Compound & Symmetry & System & experimental value & Method & Remark & Ionization potential [eV] \\
\hline
InGa2Al2As5 & R3m & (11-20) facet, film thickness 6.2 Å & - & PBE & - & 5.13 \\
HfZrS4 & P2/m & sheet, 2 layers & - & PBE & - & 6.44 \\
chalcopyrite copper indium sulfide & I-42d & (110) facet, film thickness 9.7 Å & CuInS2 (I-42d): ionisation energy 5.05 eV & PBEsol & - & 5.14 \\
SrSbBr & Fdd2 & (100) facet, film thickness 4.9 Å & - & PBE & doubtful: the cells may differ in a second way, such as a distortion that only some of them made, so their differences needn't come from the stated change & 4.05 \\
boron nitride & P-6m2 & 2D sheet, number of layers: 1 & - & HSE06@PBE & - & 6.64 \\
rutile germanium dioxide & - & (100) facet, film thickness 11.1 Å & - & PBEsol & - & 8.38 \\
PbGe & F-43m & (110) facet, film thickness 4.6 Å & - & AM05 & - & 4.23 \\
In3Al3SbP2As3 & P31m & (10-10) facet, film thickness 12.4 Å & - & r2SCAN & - & 5.30 \\
cotunnite hafnium oxide & - & (001) facet, film thickness 6.5 Å & - & r2SCAN & - & 7.14 \\
CuTe2Br & P21/c & (010) surface, 7.2 Å film & - & PBE & - & 5.40 \\
CaTe & - & (110) film, about 9 Å thick, with Mg for the outermost Ca & - & vdW-DF-cx & - & 4.89 \\
MgZnO2 & I4_1/amd & (001) facet, film thickness 6.5 Å & - & PBE & - & 4.56 \\
lead bromide & Cmce & 2D sheet, number of layers: 2 & - & LDA & - & 7.07 \\
Li2TaNbO6 & Amm2 & (010) facet, film thickness 13.1 Å & - & PBEsol & - & 7.70 \\
Sn2Ge2SeS3 & - & sheet & - & PBEsol & doubtful & 4.84 \\
CdTeMoO6 & P-42_1m & 2D sheet, number of layers: 2 & - & rev-vdW-DF2 & - & 8.21 \\